Computed values

formula; space group; case; method; remark; result
BaPbBr; R-3m; -; vdW-DF-cx; -; "G_Hill 11.86 GPa; modulus of elasticity (Hill average) 31.52 GPa; single-crystal elastic constant C11 46.97 GPa; single-crystal elastic constant C12 29.83 GPa; single-crystal elastic constant C13 23.13 GPa; single-crystal elastic constant C33 36.02 GPa"
SiH₈; I-4m2; -; evGW@r²SCAN; -; calculated Eg 12.65 eV
Pd₂CuAl₄; R-3m; -; PBEsol; -; density of states within about 0.2 eV of the Fermi energy 0.303 states/eV per atom
PdPb₃P₄; I-42m; -; PBEsol; -; density of states within about 0.2 eV of the Fermi energy 0.249 states/eV per atom
MnCo₂Pt₈; C2/m; -3% (100) biaxial strain; PBEsol; -; "density of states within about 0.4 eV of the Fermi energy 1.115 states/eV per atom; DOS spin polarization near EF -16.14 %; maximum local spin moment 3.452 μ_B; strain energy 28.72 meV atom⁻¹; average in-plane stress (σxx + σyy)/2 (tensile > 0) -11.35 GPa"
Ba2SrLu4O9; R32; at 10 GPa; r2SCAN; -; volume per atom 14.9 A^3/atom
Pd₆CoAl₂; Fmmm; -; PBEsol; -; "density of states within about 0.2 eV of the Fermi energy 0.832 states/eV per atom; DOS spin polarization near EF -59.32 %; maximum local spin moment 1.736 μ_B"
Cr₃FeS₄; I-42m; -; PBEsol+DMFT; -; "maximum long-time d-shell magnetic moment in the paramagnetic phase 3.491 μ_B; largest instantaneous d-shell magnetic moment 3.737 μ_B"
Ga₂AlB₂As₅; Cm; +0.5% (010) biaxial strain; vdW-DF-cx; -; calculated minimum direct band gap 0.448 eV
YAlCl₆; C2; (001) plane strained biaxially by +2%, remaining dimensions unchanged; r²SCAN+D3(BJ); -; calculated Eg 4.98 eV
TaCoNi; Cmcm; -; MACE-MPA-0 (machine-learned potential); -; "G_Hill 88.92 GPa; modulus of elasticity (Hill average) 238.3 GPa; Poisson's ratio (Hill) 0.340; longitudinal wave velocity of the polycrystalline aggregate 5.394 km/s; S-wave velocity of the polycrystalline material 2.657 km/s; Debye temperature from elastic constants 376.6 K"
Pb₃SnHgSe₅; R3m; -; OFR2; -; hole effective mass (harmonic mean over directions) 0.345 m_0
W2Ru5Co; Amm2; -; PBEsol; -; "G_Hill 180.8 GPa; modulus of elasticity (Hill average) 459.5 GPa; Poisson's ratio (Hill) 0.271; longitudinal wave velocity of the polycrystalline aggregate 6.328 km/s; S-wave velocity of the polycrystalline material 3.548 km/s; Debye temperature from elastic constants 494.1 K"
BaCaRuBO6; F-43m; -; MVS; not the ground state; maximum local spin moment 1.888 μ_B
Sc2FeZn4Ge2; I4/mmm; spins ferromagnetic; PBEsol; -; "density of states within about 0.4 eV of the Fermi energy 0.473 states/eV per atom; DOS spin polarization near EF -28.11 %; maximum local spin moment 2.139 μ_B"
Sr₃Bi₂Se₆; R-3m; -; rev-vdW-DF2; -; average electron effective mass 0.22 m_0
TiVInC; P6₃mc; -; SevenNet-0 (machine-learned potential); -; "G_Hill 52.50 GPa; modulus of elasticity (Hill average) 139.7 GPa; single-crystal elastic constant C11 204.5 GPa; single-crystal elastic constant C12 105.2 GPa; single-crystal elastic constant C13 100.4 GPa; single-crystal elastic constant C33 217.4 GPa"
VNbMoRu₃; P4mm; -; r2SCAN; -; "ρ_calc 10.25 g/cc; mean nearest-neighbor separation 2.620 Å; cell parameter a 2.908 Å; unit-cell parameter c 10.40 Å; ⟨d⟩ from the Mo site to its 12 NNs 2.781 Å"
Hf₂N; I4₁/amd; -; LDA (VWN); -; density of states within about 0.2 eV of the Fermi energy 0.422 states/eV per atom
Cs₂TiClBr₅; I4mm; -; PBEsol; without LO-TO splitting; maximum zone-center phonon frequency (no LO-TO splitting) 317 1/cm
CoNi₂In; I-4m2; -; r2SCAN; -; maximum local spin moment 1.749 μ_B
A15 Nb3Al; Pm-3n; -0.5% uniaxial strain along [001]; HSE06; -; "density of states within about 0.2 eV of the Fermi energy 1.122 states/eV per atom; strain energy -1.410 meV atom⁻¹; σ_uniaxial (tensile > 0) 1.438 GPa"
LaGdNi₄Ga₂; P-6m2; under 8 GPa; PBEsol; -; "density of states within about 0.2 eV of the Fermi energy 0.561 states/eV per atom; DOS spin polarization near EF 0.03 %; maximum local spin moment 6.938 μ_B"
SbAs; Pmma; Pmma order with 67% unlike pairs; r²SCAN+D3(BJ); -; E − E(Imm2 ordering) 51.17 meV atom⁻¹